Simulation summary

- adsorbate-free buckled-dimer Si(100)-p(2×2) surface, one impact of a neutral 25 eV Br atom, incident along the normal, on a line that passes 1.79 Å from Si at the top and 0.84 Å from Si 1.4 Å below the top, slab at 0 K: RPBE molecular dynamics (remark: not checked against measurements; one trajectory, not a mean) z_top − z_Br for the Br that stays, relaxed, with z_top the host's highest atom -1.4 Å, number of the slab's bonds left broken between the atoms that remain, after relaxing 4, number of new bonds in the slab between the atoms that remain, after relaxing 7